DFT results

## C2Cl4LuSc3 (#6)
LAK results
remark: doubtful: it includes the strain energy of another functional's geometry
mixing enthalpy with respect to R-3m Lu2CCl2 and R-3m Sc2CCl2: 6.064 meV/atom

## CCl2LuSc (#10)
DFT (LDA) results
remark: doubtful: it includes the strain energy of another functional's geometry
mixing enthalpy with respect to R-3m Lu2CCl2 and R-3m Sc2CCl2: 8.440 meV/atom